We ran MEAM (force field) on TiAl (P4/nmm) (-1.5% uniaxial strain along [100]) and found that its strain energy E<sub>s</sub> is 1.719 meV atom⁻¹ and its tension-positive uniaxial stress is -2.229 GPa.

When Sn2SeTe (P4/mmm) (+0.75% biaxial strain in the (100) plane) is calculated with r2SCAN+rVV10, the strain energy E<sub>s</sub> is 0.973 meV atom⁻¹ and the half-trace of the in-plane stress tensor (compression negative) is 0.735 GPa.